First-principles data

formula; system; functional; remark; migration barrier in the easiest direction minus the bulk's [eV]; migration barrier in the easiest direction minus the bulk's, plus the segregation energy [eV]
diffusion of the Si self-interstitial along the coincidence interface of B20 CoSi(001) with TiN(001); 4:9 heterointerface supercell, azimuthal angle 0°, misfit strain of -2.4% and -2.4% accommodated in TiN; DFT (PBEsol); "the same calculation in r2SCAN missed its lab check; an idealized interface; not relaxed in its magnetic state; the defect's lowest form includes an antisite, and might come apart; the interface was relaxed in a higher electronic state"; 0.79; -3.84
diffusion of the Si self-interstitial along the coincidence interface of B20 CoSi(001) with Ti(0001); matched at 6:15 surface cells, rotated by 0°, Ti strained by 3.4% and -0.5%; r2SCAN meta-GGA; "this method missed its lab check; an idealized interface; metastable, as the host can rebuild around the defect; the host has moments that may be an artifact; not relaxed in its magnetic state; may depend on the cell's width; the defect's lowest form includes an antisite, and might come apart; r2SCAN probably overstates its magnetism; the interface was relaxed in a higher electronic state"; 1.88; -4.04
diffusion of the pair of substitutional Mo and a vacancy on Si sites along the Σ11 (113)[1-10] symmetric tilt grain boundary in fluorite NiSi2; -; r2SCAN meta-GGA; "not checked against measurements; not relaxed in its magnetic state"; -0.22; -0.60